Calculated properties

| crystal | symmetry | case | method | remark | result |
|---|---|---|---|---|---|
| (110)-oriented tetragonal Ag3Sc2 surface | No. 139 | 7.4 Å thick film | HSE06 hybrid DFT | doubtful: it includes the strain energy of another functional's geometry | surface energy 1.21 J/m² |
| (10-10)-oriented hexagonal Bi2In6Co surface | No. 189 | 6.9 Å thick film | r2SCAN meta-GGA | - | mean distance to the nearest neighbour 2.812 Å; distance between the film's outermost nuclei 4.637 Å; shortest distance between two atoms 2.699 Å |
| tetragonal IrSrBN | No. 129 | - | DFT (PBEsol) | - | density of states within about 0.2 eV of the Fermi level 0.426 states/eV per atom; shear modulus (Hill average) 67.18 GPa; Young's modulus (Hill average) 175.2 GPa; elastic constant C11 238.9 GPa; elastic constant C12 156.7 GPa; elastic constant C13 76.65 GPa |
| monoclinic ZnHgMg2Te4 | No. 6 | - | r2SCAN meta-GGA | - | lattice constant a 7.834 Å; lattice constant b 4.525 Å; lattice constant c 7.855 Å |
| orthorhombic FeSr4SbO8 | No. 65 | - | GW (G0W0 from r²SCAN) | not the ground state | calculated widest gap near the Fermi level 3.457 eV; calculated gap between filled and empty levels 3.457 eV |
| tetragonal MnCuYGe2 | No. 119 | neutral vacant Ge site, relative to the pure elements, supercell of 25 atoms | MACE-MPA-0 (machine-learned potential) | - | formation energy 1.80 eV |
| In5Ge | Cmmm | (010) surface, 8.2 Å film | r2SCAN meta-GGA | - | mean distance to the nearest neighbour 3.104 Å; distance between the film's outermost nuclei 5.435 Å; shortest distance between two atoms 3.017 Å |
| BaRhO6I | P312 | - | r2SCAN meta-GGA | - | calculated smallest direct gap 2.206 eV |
| cubic AlV4Se8 | No. 216 | - | PET-OMat-S (machine-learned potential) | without LO-TO splitting | highest zone-center phonon 349 cm⁻¹ |
| ScIn4GaN6 | P3 | - | HSEsol | - | calculated widest gap near the Fermi level 1.854 eV; calculated gap between filled and empty levels 1.854 eV |
| (010)-oriented orthorhombic AgAu4Pt surface | No. 36 | 14.8 Å thick film | r²SCAN+SOC | doubtful: it includes the strain energy of another functional's geometry | surface energy 1.05 J/m² |
| tetragonal Zn3Pt2Rh | No. 123 | - | r2SCAN meta-GGA | - | density of states within about 0.2 eV of the Fermi level 0.211 states/eV per atom |
| orthorhombic BiZr2La2Sb | No. 42 | - | vdW-DF-cx | - | calculated band gap 0.00 eV |
| ordered In0.5Ga0.5As | - | slab model of the (110) surface, around 8 Å in thickness | HISS+SOC | - | ionization energy 5.54 eV |
| monoclinic AlZnCa | No. 12 | substitutional Mg on the Zn site, on 1 of 12 sublattice sites | HSE06 hybrid DFT | - | density of states within about 0.4 eV of the Fermi level 0.407 states/eV per atom |
| tetragonal CrLi2F6 | No. 136 | neutral vacant Cr site, 36-site supercell | DFT (PBEsol) | - | calculated gap between filled and empty levels 0.000 eV |
| tetragonal RaLi2GeSe4 | No. 121 | neutral vacant Ra site, 32-site supercell | r2SCAN meta-GGA | - | mean outward shift of the defect site's first shell of neighbours -0.013 Å; largest shift of a host atom 0.142 Å |
| trigonal FeRaTeO6 | No. 149 | neutral vacant O site, 27-site supercell | r2SCAN meta-GGA | - | calculated widest gap near the Fermi level 0.487 eV; calculated gap between filled and empty levels 0.487 eV |
| Ni8N | Fm-3m | - | HISS | - | calculated band gap 0.00 eV |
| tetragonal CdNa2SiSe4 | No. 82 | - | PET-MAD-S 1.6 (machine-learned potential) | - | shear modulus (Hill average) 7.47 GPa; Young's modulus (Hill average) 20.50 GPa; elastic constant C11 52.81 GPa; elastic constant C12 24.51 GPa; elastic constant C13 27.50 GPa; elastic constant C33 23.61 GPa |
| (311)-oriented cubic Bi3Ba surface | No. 221 | 4.6 Å thick film | HSE06 hybrid DFT | - | density of states within about 0.2 eV of the Fermi level 0.441 states/eV per atom |
| rhombohedral In4Pd3Pt | No. 146 | substitutional Co on the Pd site, on 1 of 12 sublattice sites | r2SCAN meta-GGA | - | substitution energy 1.63 eV |
| trigonal RhIrSrO6 | No. 149 | neutral interstitial H, 27-site supercell | r2SCAN meta-GGA | - | density of states within about 0.4 eV of the Fermi level 0.386 states/eV per atom; spin polarisation near the Fermi level 7.77 %; net spin moment of the cell 7.049 μB; largest spin moment on one atom 0.992 μB |
| trigonal NaKRb3CsAs2 | No. 156 | - | HSE06 hybrid DFT | - | volume 39.8 Å³ per atom |